DFT results

compound; case; method; remark; Q_Bader of C (ground state) [e]; q_Bader(C) with the core hole (hole charge included) [e]; extra electrons in the adsorbate's Bader volumes with the core hole relative to the ground state (overestimate of charge transfer)
α-cristobalite SiO2(101) surface with 4.9 single silanol groups per nm²; "C atom (in C2H6AlO3; bonded to 3 H and Al) of the adsorbed product of the step O-AlMe2* + O3 → O-AlMe(CH2-OOOH)* (earlier: AlMe3 monomer binds at O-H and loses Me as CH4), at a coverage of 0.61/nm²"; r²SCAN on r²SCAN+rVV10 geometries; the product may have lower forms; -0.66; -1.34; 0.09